Computed values

According to PET-MAD-S 1.6 (machine-learned potential), the ordered ZnS0.6Se0.4 (11-20) surface in #160 (7.9 Å thick) has a surface energy per unit area of 0.45 J/m2.
According to r²SCAN+D3(BJ), an isolated sheet of rhombohedral MoS2 (2 layers thick) (remark: doubtful) has a conduction band minimum below the vacuum level of 4.40 eV. As measured, MoS2 (P63/mmc) has an electron affinity of 4 eV.
At the PBEsol level, the CrB-type CaSi (0 0 1) surface (5.8 Å thick) shows an average nearest-neighbor distance ⟨dNN⟩ of 2.720 Å, a separation of the film's two opposite outermost atomic planes of 4.123 Å and a minimum interatomic distance of 2.362 Å.
According to RPBE, WMoSi4 in C2/m has a DOS near EF (about ±0.4 eV) of 0.129 states/eV per atom.